First-principles data

Co₆FeNi₅ (Immm) | r²SCAN + SOC | magneto-crystalline anisotropy energy density K_MCA: 0.77 MJ/m³ | E_MAE: 0.051 meV per magnetic atom | anisotropy field: 1.2 T | magnetic hardness parameter: 0.62 | BH_max limit: 497 kJ/m³
Ir₃SiZr₂ (R-3m), recoil-free γ-ray resonance absorption by iridium-193 | DFT-r2SCAN | quadrupole splitting ΔE_Q of Ir: -2.35 mm/s | electric field gradient V_zz at Ir: -14.6 ×10²¹ V/m² | η of the EFG at Ir: 0.50
NbNiTe₅ (Cmcm), hole-type charge carriers | HSE06 + SOC | Seebeck coefficient S at T = 900 K and doping concentration 1e+18 cm⁻³: -2 μV/K | Seebeck coefficient S at T = 900 K and doping concentration 1e+19 cm⁻³: -2 μV/K | Seebeck coefficient S at T = 900 K and doping concentration 1e+20 cm⁻³: -2 μV/K | Seebeck coefficient S at T = 900 K and doping concentration 1e+21 cm⁻³: -3 μV/K
Au₂La₈Pt (C2/m), recoil-free γ-ray resonance absorption by gold-197 | DFT-r2SCAN | quadrupole splitting ΔE_Q of Au: 2.53 mm/s | electric field gradient V_zz at Au: 23.3 ×10²¹ V/m² | η of the EFG at Au: 0.37
Bi10Mo3O24 (C2), C on O's site, site 4c at 0.18 0.14 0.84 | r²SCAN with HSE06 band edges (remark: further charges may be stable) | E_ZPL (electron capture, initial charge -1): 2.01 eV | Franck–Condon relaxation energy on electron trapping by the -1 charge state: 0.72 eV | average vibrational quantum for electron capture by a centre of charge -1: 59 meV | lower bound on the Huang–Rhys factor S for electron capture in charge state -1: 12.1 | classical nonradiative multiphonon (NMP) barrier for electron capture in charge state -1: 0.59 eV | PL peak position for radiative electron capture by the -1 charge state: 1.30 eV
AgO₈V₃ (C2/m) | r²SCAN shifted to the HSE06 gap | 589 nm refractive index: 2.26
Eu2VO4 (C2/m) | r²SCAN+U | Curie point: 248 K | mean-field estimate of the ordering temperature: 515 K | Curie–Weiss temperature: 74 K | total magnon bandwidth W_mag: 380 meV | magnon stiffness: 48 meV Å² | exchange stiffness coefficient: 3.2 pJ/m
BPbSc₃ (Pm-3m), conduction electrons | HSE06 + SOC | Seebeck coefficient S at T = 900 K and doping concentration 1e+18 cm⁻³: 30 μV/K | Seebeck coefficient S at T = 900 K and doping concentration 1e+19 cm⁻³: 29 μV/K | Seebeck coefficient S at T = 900 K and doping concentration 1e+20 cm⁻³: 21 μV/K | Seebeck coefficient S at T = 900 K and doping concentration 1e+21 cm⁻³: -47 μV/K
Li3HoSb2 (P-3m1), O on Sb's site | DFT-HSE06 (remark: 4f levels left out) | donor level (1+/0) above E_v: 0.08 eV | donor level (1+/0) below E_c: 0.06 eV
NbO(100) [Pm-3m] on BiS₂(10-1) [C2/m] | r²SCAN+rVV10 | interface dipole barrier: -1.97 eV
FeZn (Pmma) | r²SCAN + SOC | magneto-crystalline anisotropy energy density K_MCA: 0.26 MJ/m³ | E_MAE: 0.041 meV per magnetic atom
BiInS2 (C2/c), electrons | HSE06 + SOC | Seebeck coefficient S at T = 600 K and doping concentration 1e+18 cm⁻³: -3 μV/K | Seebeck coefficient S at T = 600 K and doping concentration 1e+19 cm⁻³: -3 μV/K | Seebeck coefficient S at T = 600 K and doping concentration 1e+20 cm⁻³: -2 μV/K
Na₂O₅Te₂ (C2/c), Co_Te defect, site 8f at 0.06 0.5 0.18 | r²SCAN with HSE06 band edges (remark: further charges may be stable) | E_ZPL (electron capture, initial charge 0): 2.76 eV | Franck–Condon relaxation energy on electron trapping by the 0 charge state: 1.29 eV | average vibrational quantum for electron capture by a centre of charge 0: 63 meV | PL peak position for radiative electron capture by the 0 charge state: 1.47 eV | full width at half maximum of the emission band at room temperature for electron capture at charge 0: 0.73 eV
HgSe₃Zn₂ (Cc) | r²SCAN+rVV10 | root-mean-square displacement of Hg along one axis at 0 K: 0.046 Å | root-mean-square displacement of Zn along one axis at 0 K: 0.050 Å | root-mean-square displacement of Se along one axis at 0 K: 0.043 Å
1L PtSe₂/Re(0001) | r²SCAN+rVV10 | VL shift on addition of the two-dimensional layer: -0.151 eV
Sr2NbN3 (C2/c), Nb on Sr's site, site 8f at 0.23 0.12 0.42, in the growth that favours it most | r²SCAN with HSE06 band edges | defect formation energy of the +1 charge state for E_F at the valence band edge: 0.39 eV
AsInOSr (P6₃mc) | DFT-r2SCAN | polaronic hole mass: 0.69 m0
AuLaSb₂ (P4/nmm) | revPBE+D3 | B_0: 77 GPa
Au₂NiO₆Sc (C2/c) | r²SCAN+U | modulus of the gold nuclear quadrupole coupling e²Qq/h: 182 MHz | max. NQR freq. (Au): 95.7 MHz
BiAsSe3 (R3m), holes | HSE06 + SOC | Seebeck coefficient S at T = 900 K and doping concentration 1e+18 cm⁻³: -13 μV/K
KHg2AuBr8 (P-1) | r²SCAN+rVV10 | modulus of the mercury nuclear quadrupole coupling e²Qq/h: 497 MHz | max. NQR freq. (Hg): 249 MHz | electric field gradient V_zz at Au: -5.19 ×10²¹ V/m² | η of the EFG at Au: 0.85 | modulus of the gold nuclear quadrupole coupling e²Qq/h: 68.7 MHz | max. NQR freq. (Au): 38.3 MHz
MgSb₂Sn (I-42d) | r²SCAN+rVV10 | root-mean-square displacement of Mg along one axis at 0 K: 0.064 Å | root-mean-square displacement of Sn along one axis at 0 K: 0.042 Å | root-mean-square displacement of Sb along one axis at 0 K: 0.043 Å
BHNa₂O₃ (Pnma), at 300 K | DFT-r2SCAN | phonon frequency below which 90% of the heat is carried for a grain size of 100 nm: 239 cm⁻¹
PoYb (Fm-3m) | HSE06 + SOC | intrinsic S at room temperature: -90 μV/K | intrinsic S at 600 K: -86 μV/K | intrinsic S at 900 K: -108 μV/K
Zr5Mn (P4/mmm) | DFT-r2SCAN | Curie–Weiss temperature: 1110 K
Ce3NbO4S3 (Pbam) | DFT-r2SCAN | mean Bader basin volume V_Bader of Ce: 18.3 Å3 | mean Bader basin volume V_Bader of Nb: 10.5 Å3 | mean Bader basin volume V_Bader of O: 13.4 Å3 | mean Bader basin volume V_Bader of S: 26.1 Å3
Cl₈Fe₂Os (P-1) | r²SCAN+U+rVV10 | computed band gap E_g: 0.49 eV
AgMnZn₆ (P4/mmm) | r²SCAN + SOC | magneto-crystalline anisotropy energy density K_MCA: 0.037 MJ/m³ | E_MAE: 0.027 meV per magnetic atom | anisotropy field: 0.27 T | magnetic hardness parameter: 0.62 | BH_max limit: 24 kJ/m³
AlPSi (R3m) | r²SCAN + SOC | n_i(600 K): 1.9e+14 per cm³
Ca₈PtZn₂ (C2/m) | DFT-r2SCAN | electric field gradient V_zz at Pt: -2.90 ×10²¹ V/m² | η of the EFG at Pt: 0.91
wolframite-type MnO₄Re | DFT-r2SCAN | Curie–Weiss temperature: -93 K
Li₆O₆Os (R-3), recoil-free γ-ray resonance absorption by osmium-189 | DFT-r2SCAN | eQV_zz(Os): -13.43 mm/s | electric field gradient V_zz at Os: -18.9 ×10²¹ V/m² | η of the EFG at Os: 0.12